{"compound": "monoclinic NbRbOI₄", "space_group": "C2", "method": "r2SCAN meta-GGA", "electron effective mass for density of states calculations [mₑ]": 2.55, "smallest principal value of the conduction-band effective mass tensor [mₑ]": 0.79, "largest principal value of the conduction-band effective mass tensor [mₑ]": 5.16, "energy of the next band above the CBM at the same k-point, relative to the CBM [eV]": 0.92, "valence-band DOS effective mass [mₑ]": 3.01, "mh* along the lightest direction [mₑ]": 0.42}
{"compound": "tetragonal InRbTe₂", "space_group": "I4/mcm", "method": "r2SCAN+rVV10", "electron effective mass for density of states calculations [mₑ]": 0.31, "smallest principal value of the conduction-band effective mass tensor [mₑ]": 0.28, "largest principal value of the conduction-band effective mass tensor [mₑ]": 0.35, "energy of the next band above the CBM at the same k-point, relative to the CBM [eV]": 2.13, "valence-band DOS effective mass [mₑ]": 2.47, "mh* along the lightest direction [mₑ]": 0.75}
{"compound": "orthorhombic ZnMgSi₂O₆", "space_group": "Pbca", "method": "r2SCAN meta-GGA", "electron effective mass for density of states calculations [mₑ]": 0.47, "smallest principal value of the conduction-band effective mass tensor [mₑ]": 0.44, "largest principal value of the conduction-band effective mass tensor [mₑ]": 0.50, "energy of the next band above the CBM at the same k-point, relative to the CBM [eV]": 0.77, "valence-band DOS effective mass [mₑ]": 6.92, "mh* along the lightest direction [mₑ]": 5.93}
{"compound": "KTlBi2S4", "space_group": "Imma", "method": "r2SCAN+rVV10", "electron effective mass for density of states calculations [mₑ]": 0.22, "smallest principal value of the conduction-band effective mass tensor [mₑ]": 0.14, "largest principal value of the conduction-band effective mass tensor [mₑ]": 0.56, "energy of the next band above the CBM at the same k-point, relative to the CBM [eV]": 0.13, "valence-band DOS effective mass [mₑ]": 0.17, "mh* along the lightest direction [mₑ]": 0.15}
{"compound": "CaPbBr4", "space_group": "P21/c", "method": "r2SCAN meta-GGA", "electron effective mass for density of states calculations [mₑ]": 1.07, "smallest principal value of the conduction-band effective mass tensor [mₑ]": 0.73, "largest principal value of the conduction-band effective mass tensor [mₑ]": 3.46, "energy of the next band above the CBM at the same k-point, relative to the CBM [eV]": 0.16, "valence-band DOS effective mass [mₑ]": 0.90, "mh* along the lightest direction [mₑ]": 0.56}
{"compound": "triclinic InHg₂Se₃I", "space_group": "P1", "method": "r2SCAN+rVV10", "electron effective mass for density of states calculations [mₑ]": 0.13, "smallest principal value of the conduction-band effective mass tensor [mₑ]": 0.13, "largest principal value of the conduction-band effective mass tensor [mₑ]": 0.16, "energy of the next band above the CBM at the same k-point, relative to the CBM [eV]": 1.15, "valence-band DOS effective mass [mₑ]": 1.06, "mh* along the lightest direction [mₑ]": 0.35}
{"compound": "monoclinic InSeBr", "space_group": "C2/m", "method": "r2SCAN+rVV10", "electron effective mass for density of states calculations [mₑ]": 0.31, "smallest principal value of the conduction-band effective mass tensor [mₑ]": 0.27, "largest principal value of the conduction-band effective mass tensor [mₑ]": 0.40, "energy of the next band above the CBM at the same k-point, relative to the CBM [eV]": 0.34, "valence-band DOS effective mass [mₑ]": 2.55, "mh* along the lightest direction [mₑ]": 0.44}
{"compound": "Ge2Te3I4", "space_group": "C2/m", "method": "r2SCAN+D4", "electron effective mass for density of states calculations [mₑ]": 0.41, "smallest splitting between the lowest and next conduction bands near the conduction band minimum [eV]": 0.45, "smallest principal value of the conduction-band effective mass tensor [mₑ]": 0.26, "largest principal value of the conduction-band effective mass tensor [mₑ]": 0.97, "energy of the next band above the CBM at the same k-point, relative to the CBM [eV]": 0.64, "valence-band DOS effective mass [mₑ]": 3.15}